* Ti2NCl2 in P-3m1, #164: vdW-DF3-opt2 average volume per atom 15.0 Å³ per atom